Simulation summary

V2Al [Cmcm, #63] was studied in r2SCAN meta-GGA, where its longest V–neighbour distance in the first coordination sphere equals 3.167 Å.

Within r2SCAN+D3(BJ), divanadium pentasulfide [P21/m, #11] (biaxially strained by +1% in the (001) plane) is found to have a longest V–neighbour distance in the first coordination sphere of 2.662 Å and a perpendicular strain ε⊥ along the (001) normal of -1.061 %.

VAu5 [P2/m, #10] (biaxially strained by +1.5% in the (001) plane) was studied in r2SCAN meta-GGA, where its longest V–neighbour distance in the first coordination sphere equals 2.948 Å and its perpendicular strain ε⊥ along the (001) normal equals -2.211 %.

Within r2SCAN meta-GGA, Ta2NbV3Mn6 [Cmmm, #65] (biaxially strained by +2% in the (010) plane) is found to have a longest V–neighbour distance in the first coordination sphere of 2.564 Å and a perpendicular strain ε⊥ along the (010) normal of -1.821 %.

TaVGa [Imma, #74] (biaxially strained by +1% in the (100) plane) was studied in r2SCAN meta-GGA, where its longest V–neighbour distance in the first coordination sphere equals 2.546 Å and its perpendicular strain ε⊥ along the (100) normal equals -0.867 %.

Ti4TaV3Mn2 [Amm2, #38] (ε_[100] = +2%, uniaxial) was studied in r2SCAN meta-GGA, where its longest V–neighbour distance in the first coordination sphere equals 3.284 Å and its average Poisson strain equals -0.654 %.

VClBr3 [Pmn21, #31] (pressure: 1 GPa) was studied in r2SCAN+D3(BJ), where its longest V–neighbour distance in the first coordination sphere equals 2.276 Å and its dilatation ΔV/V equals -9.011 %.

Within r2SCAN meta-GGA, V2Rh3 [Immm] (at 16 GPa) is found to have a longest V–neighbour distance in the first coordination sphere of 2.858 Å and a dilatation ΔV/V of -5.441 %.

Ca2VAsO7 [Cm, #8] (ε_[100] = +0.5%, uniaxial) was studied in r2SCAN meta-GGA, where its longest V–neighbour distance in the first coordination sphere equals 1.785 Å and its average Poisson strain equals -0.172 %.